[PBE0-D3(BJ)] gaseous SnMe3(SiMe3): d(Sn-C), centre to ligand = 2.157 Å, d(Sn-Si), centre to ligand = 2.577 Å, q(Sn) of the central atom, IAO = 0.87 e, Bader charge of the central Sn atom = 1.21 e
[PBE0-D3(BJ)] gaseous Sn(nBu)Cl3: d(Sn-C), centre to ligand = 2.136 Å, d(Sn-Cl), centre to ligand = 2.316 Å, q(Sn) of the central atom, IAO = 1.25 e, Bader charge of the central Sn atom = 1.89 e
[ωB97X-D3(BJ)] gaseous SnMe(OH)3, name: trihydroxo(methyl)tin: Sn–C separation = 2.101 Å, central atom–ligand distance d(Sn–O) = 1.958 Å, bond angle ∠(C–Sn–O) = 113 deg, O–Sn–O angle = 106 deg
[ωB97X-D3(BJ)] gaseous SnMe3(GeH3)⁺, doublet, cation of: (germyl)trimethyltin: central atom–ligand distance d(Sn–C) = 2.111 Å, Sn–Ge separation = 2.859 Å, C–Sn–C angle = 118 deg, smallest C–Sn–Ge valence angle = 97 deg, largest C–Sn–Ge bond angle = 98 deg
[PBE0-D3(BJ)] gaseous SnMe3(OSiMe3): d(Sn-C), centre to ligand = 2.132 Å, d(Sn-O), centre to ligand = 1.976 Å, q(Sn) of the central atom, IAO = 1.38 e, Bader charge of the central Sn atom = 1.83 e
[ωB97X-D3(BJ)] gaseous SnEtCl3⁺, doublet, cation of: trichloro(ethyl)tin: central atom–ligand distance d(Sn–C) = 2.413 Å, central atom–ligand distance d(Sn–Cl) = 2.245 Å, smallest C–Sn–Cl valence angle = 100 deg, largest C–Sn–Cl bond angle = 101 deg, Cl–Sn–Cl angle = 117 deg
[PBE0-D3(BJ)] gaseous SnMe3F: d(Sn-C), centre to ligand = 2.132 Å, d(Sn-F), centre to ligand = 1.945 Å, q(Sn) of the central atom, IAO = 1.47 e, Bader charge of the central Sn atom = 1.84 e
[ωB97X-D3(BJ)] gaseous SnMe3(OSiH3), name: trimethyl(siloxo)tin: central atom–ligand distance d(Sn–C) = 2.125 Å, Sn–O separation = 1.983 Å, smallest C–Sn–C valence angle = 113 deg, θ_max(C–Sn–C) = 114 deg, smallest C–Sn–O valence angle = 103 deg, largest C–Sn–O bond angle = 105 deg
[ωB97X-D3(BJ)] gaseous SnPhCl3, name: trichloro(phenyl)tin: central atom–ligand distance d(Sn–C) = 2.088 Å, central atom–ligand distance d(Sn–Cl) = 2.296 Å, smallest C–Sn–Cl valence angle = 111 deg, largest C–Sn–Cl bond angle = 114 deg, smallest Cl–Sn–Cl valence angle = 106 deg, θ_max(Cl–Sn–Cl) = 109 deg
[ωB97X-D3(BJ)] gaseous SnMe2⁺, doublet, cation of: dimethyltin: central atom–ligand distance d(Sn–C) = 2.133 Å, C–Sn–C angle = 118 deg
[PBE0-D3(BJ)] gaseous SnMe3(O2CH): d(Sn-C), centre to ligand = 2.129 Å, closest Sn-O separation between the central atom and its ligands = 2.074 Å, maximum centre–ligand Sn–O bond distance = 2.865 Å, q(Sn) of the central atom, IAO = 1.36 e, Bader charge of the central Sn atom = 1.79 e
[ωB97X-D3(BJ)] gaseous SnMeCl⁻, doublet, anion of: chloro(methyl)tin: Sn–C separation = 2.220 Å, Sn–Cl separation = 2.517 Å, bond angle ∠(C–Sn–Cl) = 91 deg
[ωB97X-D3(BJ)] gaseous Sn(CH2SiMe3)Cl3⁺, doublet, cation of: trichloro(trimethylsilylmethyl)tin (remark: the ion is at best metastable): central atom–ligand distance d(Sn–C) = 2.139 Å, distance from the Sn centre to the nearest ligand Cl atom = 2.261 Å, largest Sn–Cl separation between centre and ligand = 2.300 Å, smallest C–Sn–Cl valence angle = 104 deg, largest C–Sn–Cl bond angle = 113 deg, smallest Cl–Sn–Cl valence angle = 108 deg
[PBE0-D3(BJ)] gaseous Sn(tBu)Cl3: d(Sn-C), centre to ligand = 2.167 Å, d(Sn-Cl), centre to ligand = 2.322 Å, q(Sn) of the central atom, IAO = 1.21 e, Bader charge of the central Sn atom = 1.86 e
[ωB97X-D3(BJ)] gaseous SnMe2(OMe)2⁺, doublet, cation of: dimethoxodimethyltin: central atom–ligand distance d(Sn–C) = 2.091 Å, distance from the Sn centre to the nearest ligand O atom = 1.927 Å, largest Sn–O separation between centre and ligand = 2.228 Å, C–Sn–C angle = 133 deg, smallest C–Sn–O valence angle = 97 deg, largest C–Sn–O bond angle = 114 deg
[PBE0-D3(BJ)] gaseous SnMe2F2: d(Sn-C), centre to ligand = 2.115 Å, d(Sn-F), centre to ligand = 1.925 Å, q(Sn) of the central atom, IAO = 1.72 e, Bader charge of the central Sn atom = 2.08 e
[PBE0-D3(BJ)] gaseous Sn(vinyl)Cl3: d(Sn-C), centre to ligand = 2.103 Å, d(Sn-Cl), centre to ligand = 2.309 Å, q(Sn) of the central atom, IAO = 1.28 e, Bader charge of the central Sn atom = 1.94 e
[ωB97X-D3(BJ)] gaseous SnMe3Cl, name: chlorotrimethyltin: central atom–ligand distance d(Sn–C) = 2.121 Å, Sn–Cl separation = 2.348 Å, C–Sn–C angle = 114 deg, bond angle ∠(C–Sn–Cl) = 105 deg
[ωB97X-D3(BJ)] gaseous Sn(nBu)Cl3⁺, doublet, cation of: butyltrichlorotin: central atom–ligand distance d(Sn–C) = 2.379 Å, central atom–ligand distance d(Sn–Cl) = 2.248 Å, smallest C–Sn–Cl valence angle = 99 deg, largest C–Sn–Cl bond angle = 104 deg, smallest Cl–Sn–Cl valence angle = 115 deg, θ_max(Cl–Sn–Cl) = 116 deg
[ωB97X-D3(BJ)] gaseous SnMe2(OH)2, name: dihydroxodimethyltin: central atom–ligand distance d(Sn–C) = 2.113 Å, central atom–ligand distance d(Sn–O) = 1.971 Å, C–Sn–C angle = 121 deg, smallest C–Sn–O valence angle = 103 deg, largest C–Sn–O bond angle = 111 deg, O–Sn–O angle = 106 deg
[PBE0-D3(BJ)] gaseous Sn(iPr)Cl3: d(Sn-C), centre to ligand = 2.149 Å, d(Sn-Cl), centre to ligand = 2.320 Å, q(Sn) of the central atom, IAO = 1.24 e, Bader charge of the central Sn atom = 1.88 e
[ωB97X-D3(BJ)] gaseous SnMe3(OPh), name: trimethyl(phenoxo)tin: central atom–ligand distance d(Sn–C) = 2.125 Å, Sn–O separation = 2.000 Å, smallest C–Sn–C valence angle = 114 deg, θ_max(C–Sn–C) = 115 deg, smallest C–Sn–O valence angle = 100 deg, largest C–Sn–O bond angle = 107 deg
[ωB97X-D3(BJ)] gaseous SnMe, name: methyltin: Sn–C separation = 2.180 Å
[ωB97X-D3(BJ)] gaseous SnCp⁺, singlet, cation of: (cyclopentadienyl)tin: central atom–ligand distance d(Sn–C) = 2.424 Å